{"compound": "BaAuGa", "space_group": "P2_13, no. 198", "method": "r2SCAN", "barium 5d density of states at the Fermi energy per eV per barium atom": 0.28, "gold 5d density of states at the Fermi energy per eV per gold atom": 0.036, "gallium 4s density of states at the Fermi energy per eV per gallium atom": 0.014, "gallium 4p density of states at the Fermi energy per eV per gallium atom": 0.29}
{"compound": "Fe4Au", "space_group": "I4/m, no. 87", "method": "r2SCAN", "iron 3d density of states at the Fermi energy per eV per iron atom": 0.56, "gold 5d density of states at the Fermi energy per eV per gold atom": 0.15}
{"compound": "BaAg2Al", "space_group": "P6_3/mmc, no. 194", "method": "r2SCAN", "barium 5d density of states at the Fermi energy per eV per barium atom": 0.65, "silver 4d density of states at the Fermi energy per eV per silver atom": 0.073, "aluminum 3p density of states at the Fermi energy per eV per aluminum atom": 0.96}
{"compound": "Cu2MgAlSe4", "space_group": "I-42m, no. 121", "method": "r2SCAN", "copper 3d density of states at the Fermi energy per eV per copper atom": 1.07, "aluminum 3p density of states at the Fermi energy per eV per aluminum atom": 0.041, "selenium 4p density of states at the Fermi energy per eV per selenium atom": 0.72}